First-principles data

At the HSE06 ΔSCF on r2SCAN+rVV10 geometries level, an O atom (in ClMoO2; bonded to Mo, and to Si of the surface; one of 2 alike) of reacted MoO2Cl2 (split into ClMoO2 (on Si) and Cl (on Si)) on clean silicon (111) surface with its 2×2 adatom–rest-atom reconstruction (surface coverage 0.65 nm⁻²) (remark: not checked against measurements; the real surface's full reconstruction is left out; other products may be lower; less sure, as electrons probably drifted into a level that the hole pulls down) shows an O 1s BE shift (reference: O attached to Mo in MoO₂Cl₂ vapor) of -3.16 eV.
At the HSE06 ΔSCF level, an O atom (bonded to 1 C at 1.46 Å and 1 Si at 1.66 Å with an angle of 108°; 6.2 Å from the defect's centre; 1.0 Å into the amorphous SiO2 from the interface) at interstitial H (charge +1; 1.3 Å into the amorphous SiO2 from the interface) in a stack of SiO₂/4H-SiC(11̄00) (remark: atoms' shifts narrowly missed their lab check; one small model of the interface) shows a XPS binding-energy shift of O 1s from the same atom's defect-free value of 0.31 eV.
At the HSE06 ΔSCF on r2SCAN geometries level, an O atom (neighbours Ga at 1.85 Å (which has 4 O), Ga at 1.87 Å (4 O), Zn at 2.00 Å (4 O); 2.5 Å from the defect) at an O vacancy holding one H (charge +1; as H on metal; the missing O was bonded to 2 Ga and 1 Zn; nearest metals Ga at 1.7 Å, Zn at 2.0 Å, Ga at 2.5 Å, Ga at 2.8 Å and Ga at 3.2 Å) in amorphous Ga-Zn oxide (Ga:Zn = 5:1) (remark: not checked against measurements; a learned potential made the glass; without the cell's charged background, about 0.2 eV higher per unit of positive charge) shows an O 1s chemical shift in binding energy, referenced to the average of all O sites in the defect-free film of 0.42 eV.
At the r2SCAN ΔSCF level, an O atom (of a hydroxyl; neighbours In at 2.18 Å (which has 6 O), In at 2.19 Å (6 O); H at 0.970 Å; 0.97 Å from the defect) at interstitial H (charge +1; as a hydroxyl; nearest metals In at 2.7 Å, In at 2.8 Å, Zn at 2.9 Å, Zn at 2.9 Å and Ga at 3.1 Å) in amorphous In-Ga-Zn oxide (In:Ga:Zn = 1:1:2) (remark: a learned potential made the glass; without the cell's charged background, about 0.2 eV higher per unit of positive charge) shows an O 1s chemical shift in binding energy, referenced to the average of all O sites in the defect-free film of 0.97 eV.
At the LAK ΔSCF on r2SCAN geometries level, the O atom (of those within 4 Å) whose 1s level changes most at interstitial H (charge -1) in amorphous In-Ga-Zn oxide (In:Ga:Zn = 3:2:1) (remark: not checked against measurements; a learned potential made the glass; without the cell's charged background, about 0.2 eV higher per unit of positive charge; some sites aren't minima in HSE06; some sites include a lasting rearrangement of the glass; most sites probably have a lower form) shows an avg. ΔBE(O 1s) (32 sites, vs. mean O BE of the defect-free film) of -0.24 eV, an O 1s core-level binding energy shift relative to the O average in the defect-free film (minimum over 32 sites) of -0.88 eV, an O 1s core-level binding energy shift relative to the O average in the defect-free film (maximum over 32 sites) of 0.77 eV, an average O 1s BE shift for the 7 sites with 2 In and 1 Ga nearest neighbors (vs. the O mean in the defect-free film) of -0.22 eV, an average O 1s BE shift for the 5 sites with 2 In and 2 Ga nearest neighbors (vs. the O mean in the defect-free film) of -0.03 eV and an average O 1s BE shift for the 6 sites with 3 In and 1 Zn nearest neighbors (vs. the O mean in the defect-free film) of -0.45 eV.
According to r2SCAN ΔSCF, a random atom in amorphous In-Ga oxide (In:Ga = 1:2) (defect-free) (remark: not checked against measurements; a learned potential made the glass) has an avg. ΔBE(O 1s) (64 sites, vs. mean O BE of the defect-free film) of -0.02 eV, an O 1s core-level binding energy shift relative to the O average in the defect-free film (minimum over 64 sites) of -0.87 eV, an O 1s core-level binding energy shift relative to the O average in the defect-free film (maximum over 64 sites) of 1.11 eV, an O 1s XPS BE shift variability between sites (1 SD, n = 64) of 0.44 eV, a mean shift in O 1s core-electron binding energy (ΔCEBE) across the 12 sites whose first coordination shell is 3 Ga, measured from the O average in the defect-free film of 0.33 eV and an average O 1s BE shift for the 16 sites with 2 In and 1 Ga nearest neighbors (vs. the O mean in the defect-free film) of -0.23 eV.
At the LAK ΔSCF on r2SCAN geometries level, an O atom (neighbours In at 2.06 Å (which has 5 O), In at 2.11 Å (5 O), In at 2.15 Å (5 O)) in amorphous multicomponent oxide with In, Ga and Zn cations in a mole ratio of 10:1:1 (sample 5, generated by quenching, no defect introduced) (remark: not checked against measurements; a learned potential made the glass) shows an O 1s chemical shift in binding energy, referenced to the average of all O sites in the defect-free film of -0.54 eV.
According to HSE06 ΔSCF on r2SCAN geometries, a complex of a F-for-O substitution and an Y-for-Hf substitution in hafnon (hafnium(IV) silicate) (charge 0, atom: O with 1 Si at 1.61 Å, 1 Hf at 2.18 Å and 1 Y at 2.21 Å, 2.2 Å from the defect) (remark: such values missed their lab check) has an O 1s binding energy shift with respect to the pristine bulk of -0.38 eV.